Q: What does HSE06 ΔSCF on r2SCAN+rVV10 geometries give for a Cl atom (bonded to Ge of the surface; one of 2 alike) of reacted Cl2 (split into 2 × Cl (on Ge)) on bare Ge(100), with buckled dimers (p(2×2)) (coverage 0.78 per nm²) (remark: other products may be lower)?
A: The BE(Cl 2p3/2) relative to E$_{vac}$ of the surface prior to adsorption (single-line experimental calibration) is 203.03 eV.

Task: estimate the r2SCAN ΔSCF on r2SCAN+rVV10 geometries result for a Cl atom (bonded to Ti) of intact adsorbed TiCl4 on Ru(0001), with a quarter layer of O in hcp hollows (2×2) (coverage 0.99 per nm²) (remark: its lab check passed, but had no case like this; partly dissociated, with a bond stretched by over 18%; at best metastable, as a reacted form is lower; a bond of the surface opens).
Answer: Cl 2p3/2 core-level binding energy (CLBE, Fermi-level reference, aligned to one measured peak) 197.79 eV

Q: What does r2SCAN ΔSCF on r2SCAN+rVV10 geometries give for a Cl atom (bonded to 3 Co of the surface; one of 2 alike) of reacted Si(nPr)Cl3 (split into C3H7ClSi (on Co) and 2 × Cl (on Co)) on pristine Co(0001) (adsorbed at a surface density of 1.19 × 10¹⁴ per cm²) (remark: its lab check passed, but had no case like this; other products may be lower)?
A: The Cl 2p3/2 core-level binding energy (CLBE, Fermi-level reference, aligned to one measured peak) is 198.71 eV.

Task: estimate the r2SCAN ΔSCF on r2SCAN+rVV10 geometries result for a Cl atom (bonded to 3 Mo of the surface; one of 4 alike) of reacted SnCl4 (split into Sn (on Mo) and 4 × Cl (on Mo)) on pristine Mo(110) (adsorbed at a surface density of 0.89 × 10¹⁴ per cm²) (remark: its lab check passed, but had no case like this; other products may be lower).
Answer: Cl 2p3/2 core-level binding energy (CLBE, Fermi-level reference, aligned to one measured peak) 199.33 eV

Task: estimate the r2SCAN ΔSCF on r2SCAN+rVV10 geometries result for a Cl atom (bonded to H, and to Al of the surface; donating an H bond to F) of intact adsorbed HCl on amorphous Al$_2$O$_3$ with 7.2 F atoms/nm² (adsorbed at a surface density of 0.90 × 10¹⁴ per cm²) (remark: its lab check passed, but had no case like this; one small patch, and a learned potential made the glass; the surface is metastable, as it has a lower form; a bond of the surface opens).
Answer: BE(Cl 2p3/2) relative to E$_{vac}$ of the surface prior to adsorption (single-line experimental calibration) 207.09 eV

Task: estimate the PBEsol ΔSCF on r2SCAN+rVV10 geometries result for a Cl atom (in Cl3Hf; bonded to Hf, and to Cu of the surface; one of 2 alike) of the adsorbed product of the step HfCl4 → HfCl3* + Cl* on bare Cu2O(111) (coverage 0.81 per nm²) (remark: its lab check passed, but had no case like this; another termination may be more stable; the surface is metastable, as it has a lower form; the product may have lower forms; less sure, as electrons probably drifted into a level that the hole pulls down).
Answer: BE(Cl 2p3/2) relative to E$_{vac}$ of the surface prior to adsorption (single-line experimental calibration) 204.20 eV

Q: What does PBEsol ΔSCF on r2SCAN+rVV10 geometries give for a Cl atom (bonded to Si of the surface) of reacted SiHCl3 (split into Cl2HSi (on Ge) and Cl (on Si)) on uncovered (100) face of Si$_{0.5}$Ge$_{0.5}$, reconstructed into asymmetric dimers with primitive (2×2) periodicity (adsorbed at a surface density of 0.82 × 10¹⁴ per cm²) (remark: its lab check passed, but had no case like this; one random arrangement of the alloy; other products may be lower)?
A: The BE(Cl 2p3/2) relative to E$_{vac}$ of the surface prior to adsorption (single-line experimental calibration) is 203.85 eV.

Q: What does PBEsol ΔSCF on r2SCAN+rVV10 geometries give for a Cl atom (bonded to Zr, and to 2 Ni of the surface) of intact adsorbed ZrCl4 on clean NiSi(010) slab (Miller indices referred to the Pnma cell with b shortest) (adsorbed at a surface density of 0.89 × 10¹⁴ per cm²) (remark: its lab check passed, but had no case like this; the thin slab distorts; the surface is metastable, as it has a lower form; a bond of the surface opens)?
A: The Cl 2p3/2 core-level binding energy (CLBE, Fermi-level reference, aligned to one measured peak) is 199.28 eV.